MnIr3 (Pmmn) by DFT (r2SCAN) -> incompressibility 279 GPa
BaCuSb (P6_3/mmc, No. 194) by r2SCAN+rVV10 -> incompressibility 51 GPa
Sc4PS2 (Cmcm, No. 63) by DFT (r2SCAN) -> incompressibility 101 GPa
BaCuZnGe2 (I-4m2, No. 119) by DFT (r2SCAN) -> incompressibility 66 GPa
Sr3Pd4Bi2Sb2 (P-3m1, No. 164) by r2SCAN+rVV10 -> incompressibility 63 GPa
LaPdAlN (P4/nmm) by DFT (r2SCAN) -> incompressibility 122 GPa
C8H6AgN3O2 (P2_1/c, No. 14) by r2SCAN+rVV10 -> incompressibility 18 GPa
cubic Laves phase LaAl2 by DFT (r2SCAN) -> incompressibility 70 GPa [experiment: bulk modulus = 69 GPa]
Sr3InP3 (Pnma, No. 62) by r2SCAN+rVV10 -> incompressibility 46 GPa
ScCu4Zn8 (I4/mmm, No. 139) by DFT (r2SCAN) -> incompressibility 114 GPa
ZrCo2P2 (I4/mmm) by DFT (r2SCAN) -> incompressibility 205 GPa
C6H2O2F4 (P2_1/c, No. 14) by r2SCAN+rVV10 -> incompressibility 19 GPa
Ni2RhPdSi2 (P4mm, No. 99) by DFT (r2SCAN) -> incompressibility 221 GPa
Sr5OSe4 (I4, No. 79) by r2SCAN+rVV10 -> incompressibility 47 GPa
Ca2Pd2Al3 (C2/m) by DFT (r2SCAN) -> incompressibility 69 GPa
Ti7Al6 (R-3m, No. 166) by DFT (r2SCAN) -> incompressibility 114 GPa